{"compound": "(112)-oriented infinite-layer CaCuO₂ surface", "method": "r²SCAN", "surface formation energy [J/m2]": 1.11}
{"compound": "(100)-oriented Zr₂Ru₃OsSi₂ surface", "space_group": "Pn3̄m, cubic", "method": "r²SCAN", "surface formation energy [J/m2]": 2.58}
{"compound": "Pt₂InGaAl", "space_group": "P3m1, trigonal", "method": "r2SCAN+rVV10", "formation energy [eV atom⁻¹]": -0.72}
{"compound": "RbPt3In5Ga", "space_group": "R-3m", "method": "r2SCAN+rVV10", "cell volume per atom [Å3/atom]": 25.2}
{"compound": "ScInSe₃", "space_group": "R3m, rhombohedral", "method": "r2SCAN+rVV10", "cell volume per atom [Å3/atom]": 25.0}
{"compound": "Mg₂HgSn₃I₁₂", "space_group": "P1̄, triclinic", "method": "HSE06", "magnetic moment [μB per atom]": 0.00}
{"compound": "Ti₃Co₄Ga", "space_group": "R3̄m, rhombohedral", "method": "r²SCAN", "calculated energy gap [eV]": 0.00}
{"compound": "CsLi₂TlTiO₄", "space_group": "P1, triclinic", "method": "r2SCAN+rVV10", "formation energy [eV atom⁻¹]": -2.27}
{"compound": "SrNb2O4", "space_group": "Pbcm", "method": "the study of doping limits (r2SCAN, against HSE06's band edges)", "p-type pinning energy relative to the VBM [eV]": -1.84, "depth of the n-type pinning level below the bottom of the conduction band [eV]": 0.35}
{"compound": "CuMg₇Hg₂₃BS₃₂", "space_group": "Cm, monoclinic", "method": "HSEsol", "formation energy [eV atom⁻¹]": -0.54}
{"compound": "(310)-oriented Ac₄AsP₃ surface", "space_group": "Pm3̄m, cubic", "method": "r2SCAN+rVV10", "surface formation energy [J/m2]": 0.99}
{"compound": "Rh₂In₂Sb", "space_group": "P2₁/m, monoclinic", "method": "r²SCAN", "calculated energy gap [eV]": 0.00}
{"compound": "Ti2CN", "space_group": "P63/mmc", "method": "r²SCAN", "formation energy [eV atom⁻¹]": -1.38}
{"compound": "Lu₂WO₆", "space_group": "P2/c, monoclinic", "method": "r2SCAN+U", "formation energy [eV atom⁻¹]": -3.28}
{"compound": "LiGdCu₈Sb₆F₄₈", "space_group": "Fm3̄m, cubic", "method": "r²SCAN", "formation energy [eV atom⁻¹]": -2.30}
{"compound": "(001)-oriented tetragonal DyNbO₄ surface", "method": "HSE06, as a correction to r2SCAN", "remark": "4f levels left out", "HSE06 electron affinity [eV]": 3.04, "IP (HSE06) [eV]": 8.49}
{"compound": "NiPd4Pt8Al", "space_group": "P4/mbm", "system": "(103) surface", "method": "PET-MAD, on structures that it relaxed and DFT didn't", "remark": "on (103), with the saddle 0.17 eV below the gas", "dissociative adsorption barrier of gas-phase H₂O (MLIP, on MLIP-relaxed structures) [eV]": 0.00}
{"compound": "Zr₆Pd₁₆Ga₇", "space_group": "Fm3̄m, cubic", "method": "r²SCAN", "formation energy [eV atom⁻¹]": -0.77}
{"compound": "Cu2MgSiSe4", "space_group": "Pmn21", "system": "neutral Se vacancy", "method": "HSE06", "total magnetic moment difference (cell with one vacancy minus perfect cell) [μB]": 0.00}
{"compound": "Ga₃₃O₄₇", "space_group": "Pm, monoclinic", "method": "r²SCAN", "formation energy [eV atom⁻¹]": -2.02}
{"compound": "ThSiSe", "space_group": "I4/mmm", "method": "r²SCAN", "mass density [g/cc]": 7.92, "energy above the convex hull of competing phases [meV atom⁻¹]": -19, "cohesive energy of the solid [eV atom⁻¹]": 5.73, "DOS at EF [per eV per atom]": 0.13, "lab value": "ThSiSe (tetragonal, P4/nmm): density = 7.96 g/cm³ (directly measured density)"}
{"compound": "(021)-oriented (CO₂)(TeF₆)₂ surface", "space_group": "C2/m, monoclinic", "method": "r2SCAN+rVV10", "valence band maximum below the vacuum level [eV]": 9.31}
{"compound": "VWSn", "space_group": "Cmcm, orthorhombic", "method": "r²SCAN", "largest site-resolved magnetic moment [μB]": 1.26, "magnetization [T]": 0.26, "absolute DOS spin polarization at EF [%]": 13, "FM stabilisation energy against the most favourable competing order [meV per magnetic atom]": 12.1}
{"compound": "MoO₃", "space_group": "P6₃, hexagonal", "method": "r²SCAN", "shear modulus [GPa]": 38, "Young's modulus of elasticity [GPa]": 88}
{"compound": "(001)-oriented Cs₈W₃TeO₁₆ surface", "space_group": "Pm, monoclinic", "method": "r²SCAN", "surface formation energy [J/m2]": 0.21}
{"compound": "(110)-oriented Ca₉Ru₂O₉ surface", "space_group": "I4/mmm, tetragonal", "method": "r²SCAN", "work function φ [eV]": 1.70}
{"compound": "(101̄0)-oriented Mg₁₆Se₁₃S₃ surface", "space_group": "P6₃/mmc, hexagonal", "method": "r²SCAN", "surface formation energy [J/m2]": 0.69}
{"compound": "K₂Ra₂BaO₄", "space_group": "Cm, monoclinic", "method": "r²SCAN", "bulk modulus [GPa]": 36}
{"compound": "CuIn15Te8S16", "space_group": "Cm", "method": "HSEsol", "cell volume per atom [Å3/atom]": 31.0}
{"compound": "Mg₂Sc₇InTiTe₁₄Se₂", "space_group": "R3m, rhombohedral", "method": "HSE06", "calculated energy gap [eV]": 0.50}
{"compound": "RbAcS₂", "space_group": "R3̄m, rhombohedral", "method": "r2SCAN+rVV10, without spin-orbit coupling, at 300 K", "DOS effective mass of electrons mde [m0]": 1.40, "hole density-of-states effective mass [m0]": 6.65}
{"compound": "Y₅Cu₄Zr₁₀N₂₀", "space_group": "C2/m, monoclinic", "method": "r²SCAN", "remark": "the magnetic order is undecided", "largest site-resolved magnetic moment [μB]": 0.12, "magnetization [T]": 0.02, "absolute DOS spin polarization at EF [%]": 57}